r2SCAN+rVV10 predicts that AgBr6Cs2La [#225] has a Bader partial charge averaged over Cs sites of 0.88 e, a Bader partial charge averaged over Ag sites of 0.56 e, a Bader partial charge averaged over La sites of 1.97 e and a Bader partial charge averaged over Br sites of -0.71 e.

r²SCAN predicts that GaNpU [#2] has a Bader partial charge averaged over U sites of 0.55 e, a Bader partial charge averaged over Np sites of 0.12 e and a Bader partial charge averaged over Ga sites of -0.67 e.

r²SCAN predicts that Co2ZrGe [Fm-3m] has a Bader partial charge averaged over Co sites of -0.48 e, a Bader partial charge averaged over Zr sites of 1.45 e and a Bader partial charge averaged over Ge sites of -0.50 e.

r²SCAN gives Mn6PtRu [#123] a Bader partial charge averaged over Mn sites of 0.44 e, a Bader partial charge averaged over Ru sites of -1.06 e and a Bader partial charge averaged over Pt sites of -1.59 e.

r²SCAN gives CuIr5Mg6 [#65] a Bader partial charge averaged over Mg sites of 1.61 e, a Bader partial charge averaged over Ir sites of -1.80 e and a Bader partial charge averaged over Cu sites of -0.64 e.

r2SCAN+rVV10 predicts that PbSe3Si [#12] has a Bader partial charge averaged over Pb sites of 0.97 e, a Bader partial charge averaged over Si sites of 2.22 e and a Bader partial charge averaged over Se sites of -1.07 e.

r²SCAN gives BiInZr6 [#38] a Bader partial charge averaged over Zr sites of 0.49 e, a Bader partial charge averaged over In sites of -1.40 e and a Bader partial charge averaged over Bi sites of -1.52 e.

r²SCAN predicts that InTiZr2 [#12] has a Bader partial charge averaged over Zr sites of 0.56 e, a Bader partial charge averaged over Ti sites of 0.35 e and a Bader partial charge averaged over In sites of -1.47 e.

r²SCAN gives CrVO4-type InPO4 [Cmcm] a Bader partial charge averaged over In sites of 2.11 e, a Bader partial charge averaged over P sites of 3.88 e and a Bader partial charge averaged over O sites of -1.50 e.

r²SCAN gives Rh2SY6 [#14] a Bader partial charge averaged over Y sites of 1.23 e, a Bader partial charge averaged over Rh sites of -2.83 e and a Bader partial charge averaged over S sites of -1.69 e.

r²SCAN predicts that AsSTh [#129] has a Bader partial charge averaged over Th sites of 2.09 e, a Bader partial charge averaged over As sites of -0.75 e and a Bader partial charge averaged over S sites of -1.34 e.

r2SCAN+rVV10 gives C4H7NO4 [#15] a Bader partial charge averaged over C sites of 0.94 e, a Bader partial charge averaged over H sites of 0.35 e, a Bader partial charge averaged over O sites of -1.26 e and a Bader partial charge averaged over N sites of -1.17 e.